Computed values

## ScRuP (space group P-62m, No. 189)
DFT (r2SCAN) results
avg. Bader charge (Sc): 1.61 e
avg. Bader charge (Ru): -0.48 e
avg. Bader charge (P): -1.13 e

## Zr5Ir (space group C2/m, No. 12)
DFT (r2SCAN) results
N(E_F) including spin-orbit coupling: 1.13 per eV per atom
binding energy per atom relative to free atoms (SOC included): 6.03 eV per atom